DFT results

compound & case & theory & remark & result \\
\hline
surface reaction Al(CH3)2Cl_ads → Al(CH3)2_ads + Cl_ads on single-crystal Rh(211) & - & harmonic transition-state theory on r²SCAN+rVV10//rev-vdW-DF2 & the same calculation in rev-vdW-DF2 missed its lab check on barriers; it probably has a faster way to split; the slab's lower magnetic state isn't used & log10 of the forward rate constant in s⁻¹ (200 °C) 11.4; log10 of the forward rate constant in s⁻¹ (300 °C) 11.6; log10 of the forward rate constant in s⁻¹ (400 °C) 11.6; log10 of the backward rate constant in s⁻¹ (300 °C, per site at unit coverages) 6.6; log10 of the reaction probability per collision from the gas (300 °C) 0.0 \\
reaction Ti(N(CH3)2)* → Ti* + N(CH3)2* on Al-terminated γ-TiAl(110) & - & harmonic transition-state theory on optB88-vdW//rev-vdW-DF2 & the same calculation in rev-vdW-DF2 missed its lab check on barriers & log10 of the forward rate constant in s⁻¹ (200 °C) 2.0; log10 of the forward rate constant in s⁻¹ (300 °C) 3.9; log10 of the forward rate constant in s⁻¹ (400 °C) 5.2; log10 of the backward rate constant in s⁻¹ (300 °C, per site at unit coverages) 9.3 \\
elementary step N2H4* → NH2NH* + H* on EtCp-covered Ru(0001) (1.9 EtCp nm⁻²) & slab area 1.59 × 10⁻¹⁴ cm² per cell & harmonic transition-state theory on rev-vdW-DF2 & this method missed its lab check on clean surfaces' barriers & log10 of the forward rate constant in s⁻¹ (200 °C) 7.1; log10 of the forward rate constant in s⁻¹ (300 °C) 8.2; log10 of the forward rate constant in s⁻¹ (400 °C) 9.0; log10 of the backward rate constant in s⁻¹ (300 °C, per site at unit coverages) -0.8 \\
H2O* → OH* + H* on Al/Co-terminated CoAl(110) & - & harmonic transition-state theory on optB88-vdW//rev-vdW-DF2 & the same calculation in rev-vdW-DF2 missed its lab check on barriers & log10 of the forward rate constant in s⁻¹ (200 °C) 8.9; log10 of the forward rate constant in s⁻¹ (300 °C) 9.4; log10 of the forward rate constant in s⁻¹ (400 °C) 9.9; log10 of the backward rate constant in s⁻¹ (300 °C, per site at unit coverages) -0.2; log10 of the reaction probability per collision from the gas (300 °C) -1.9 \\
the reaction CNH* → NH* + C* on Mo(110) & - & harmonic transition-state theory on RPBE//rev-vdW-DF2 & - & log10 of the forward rate constant in s⁻¹ (200 °C) 3.3; log10 of the forward rate constant in s⁻¹ (300 °C) 5.0; log10 of the forward rate constant in s⁻¹ (400 °C) 6.3; log10 of the backward rate constant in s⁻¹ (300 °C, per site at unit coverages) -3.7 \\
dissociation step *IrH(PF3)2 → *IrH(PF3) + *PF3 on the (110) facet of IrAl terminated by both Al and Ir & - & harmonic transition-state theory on r²SCAN+rVV10//rev-vdW-DF2 & the same calculation in rev-vdW-DF2 missed its lab check on barriers; only an estimate, as no saddle converged & log10 of the forward rate constant in s⁻¹ (200 °C) 2.1; log10 of the forward rate constant in s⁻¹ (300 °C) 3.9; log10 of the forward rate constant in s⁻¹ (400 °C) 5.2; log10 of the backward rate constant in s⁻¹ (300 °C, per site at unit coverages) -0.8 \\
CH2OH* → CHOH* + H* on Al/Ni-terminated NiAl(110) & - & harmonic transition-state theory on RPBE//rev-vdW-DF2 & - & log10 of the forward rate constant in s⁻¹ (200 °C) 4.2; log10 of the forward rate constant in s⁻¹ (300 °C) 5.7; log10 of the forward rate constant in s⁻¹ (400 °C) 6.7; log10 of the backward rate constant in s⁻¹ (300 °C, per site at unit coverages) 9.1 \\
the reaction Cu(hfac)* + H* → Cu* + Hhfac* on Al-terminated θ-CuAl2(001) & Hhfac: hexafluoroacetylacetone (enol), hfac: hexafluoroacetylacetonate & harmonic transition-state theory on RPBE//rev-vdW-DF2 & a lower path, on which other bonds change too, may exist & log10 of the forward rate constant in s⁻¹ (200 °C, per site at unit coverages) -2.7; log10 of the forward rate constant in s⁻¹ (300 °C, per site at unit coverages) 0.0; log10 of the forward rate constant in s⁻¹ (400 °C, per site at unit coverages) 2.0 \\
reaction CuI* + BH2* → Cu* + BH2I* on Cu(111) & - & harmonic transition-state theory on RPBE//rev-vdW-DF2 & no saddle was found on the path; a reactant or product has no intact minimum & log10 of the forward rate constant in s⁻¹ (200 °C, per site at unit coverages) 9.5; log10 of the forward rate constant in s⁻¹ (300 °C, per site at unit coverages) 10.2; log10 of the forward rate constant in s⁻¹ (400 °C, per site at unit coverages) 10.7 \\
SiH2Cl2* → SiH2Cl* + Cl* on the Si-terminated Mo3Si(110) surface & - & harmonic transition-state theory on r²SCAN+rVV10//rev-vdW-DF2 & the same calculation in rev-vdW-DF2 missed its lab check on barriers & log10 of the forward rate constant in s⁻¹ (200 °C) 9.3; log10 of the forward rate constant in s⁻¹ (300 °C) 9.8; log10 of the forward rate constant in s⁻¹ (400 °C) 10.3; log10 of the backward rate constant in s⁻¹ (300 °C, per site at unit coverages) 11.5; log10 of the reaction probability per collision from the gas (300 °C) 0.0 \\
the reaction Ir(CH2CHCHCH2)(Cp)* + H* → Ir(CH2CHCHCH2)* + CpH* on Ir(211) & - & harmonic transition-state theory on RPBE//rev-vdW-DF2 & the barrier may be far too high, as the path may not begin at the reactant's lowest pose; DFT didn't follow the whole path & log10 of the forward rate constant in s⁻¹ (200 °C, per site at unit coverages) -11.5; log10 of the forward rate constant in s⁻¹ (300 °C, per site at unit coverages) -7.2; log10 of the forward rate constant in s⁻¹ (400 °C, per site at unit coverages) -4.2; log10 of the backward rate constant in s⁻¹ (300 °C, per site at unit coverages) -24.0 \\
WOF4* + H* -> WOF3* + HF* on W (110) & - & harmonic transition-state theory on RPBE//rev-vdW-DF2 & the saddle is only one stage's, and another may be higher; a lower path, on which other bonds change too, may exist; DFT didn't follow the whole path & log10 of the forward rate constant in s⁻¹ (200 °C, per site at unit coverages) -9.6; log10 of the forward rate constant in s⁻¹ (300 °C, per site at unit coverages) -5.6; log10 of the forward rate constant in s⁻¹ (400 °C, per site at unit coverages) -2.8; log10 of the backward rate constant in s⁻¹ (300 °C, per site at unit coverages) -1.0 \\
the reaction TiF2* → TiF* + F* on Si/Ti-terminated C54-TiSi2(131) (axes a < b < c) & - & harmonic transition-state theory on optB88-vdW//rev-vdW-DF2 & the same calculation in rev-vdW-DF2 missed its lab check on barriers; the saddle has no imaginary mode on a rigid slab; the surface itself rearranges & log10 of the forward rate constant in s⁻¹ (200 °C) 0.9; log10 of the forward rate constant in s⁻¹ (300 °C) 3.0; log10 of the forward rate constant in s⁻¹ (400 °C) 4.4; log10 of the backward rate constant in s⁻¹ (300 °C, per site at unit coverages) 10.6 \\
surface step CH3CH2CHC(ads) → CH3CHCHC(ads) + H(ads) on CsCl-structured RuSi(110) with mixed Ru/Si termination & - & harmonic transition-state theory on optB88-vdW//rev-vdW-DF2 & the same calculation in rev-vdW-DF2 missed its lab check on barriers & log10 of the forward rate constant in s⁻¹ (200 °C) -1.3; log10 of the forward rate constant in s⁻¹ (300 °C) 1.1; log10 of the forward rate constant in s⁻¹ (400 °C) 2.8; log10 of the backward rate constant in s⁻¹ (300 °C, per site at unit coverages) 3.3 \\
breakdown of CHC already adsorbed on platinum (111) into CH* and adsorbed C & - & harmonic transition-state theory on rev-vdW-DF2 & this method missed its lab check on barriers & log10 of the forward rate constant in s⁻¹ (200 °C) 5.3; log10 of the forward rate constant in s⁻¹ (300 °C) 6.5; log10 of the forward rate constant in s⁻¹ (400 °C) 7.4; log10 of the backward rate constant in s⁻¹ (300 °C, per site at unit coverages) -0.4 \\
the reaction MoOBr3* → MoOBr2* + Br* on Si-terminated tetragonal MoSi2(112) & - & harmonic transition-state theory on rev-vdW-DF2 & this method missed its lab check on barriers & log10 of the forward rate constant in s⁻¹ (200 °C) 9.5; log10 of the forward rate constant in s⁻¹ (300 °C) 10.0; log10 of the forward rate constant in s⁻¹ (400 °C) 10.3; log10 of the backward rate constant in s⁻¹ (300 °C, per site at unit coverages) 5.0 \\